Compound & System & Functional & Remark & Result \\
\hline
reaction IrCp(CO)2* → Ir(CO)2* + (Cp)* on Ir(211) precovered with 1.6 (Cp) per nm² & supercell area of 1.82 nm² & RPBE//rev-vdW-DF2 & no saddle, and the path may rise further & E$_{max}$(proposed path) − E(adsorbed reactant) 0.13 eV; E$_{max}$(proposed path) − E(gas-phase reactant) -1.99 eV \\
reaction SiH3N(CH3)2* → N(CH3)2* + SiH3* on Ru/Si-terminated CsCl-type RuSi(110) precovered with 6.2 CO per nm² & supercell area of 0.97 nm² & rev-vdW-DF2 & this method missed its lab check on clean surfaces' barriers; the surface itself rearranges; an adsorbed state may be short-lived; no saddle was found on the path & E$_{max}$(proposed path) − E(adsorbed reactant) 0.66 eV \\
MoI$_4$* → MoI$_3$* + I* on Cl-precovered, Si-terminated tetragonal MoSi$_2$(112) (8.1 Cl/nm²) & supercell area of 1.24 nm² & RPBE//rev-vdW-DF2 & the surface itself rearranges; it may split as it lands; the layer has a lower arrangement that the search missed; the layer rearranges into a higher form than its reference, and a lower one may exist; may include a further rebuilding of the surface; no saddle, and the path may rise further; the reactant is unbound in this method, so this means little & E$_{max}$(proposed path) − E(adsorbed reactant) 3.07 eV \\
SiI$_2$N(CH$_3$)$_2$* dissociation to SiIN(CH$_3$)$_2$* and I* on C54-phase TiSi$_2$(131) with mixed Si/Ti termination (indexed with a < b < c) & - & r2SCAN+rVV10//rev-vdW-DF2 & the same calculation in rev-vdW-DF2 missed its lab check; an adsorbate has partly split; no saddle was found on the path & E$_{max}$(proposed path) − E(adsorbed reactant) 0.00 eV \\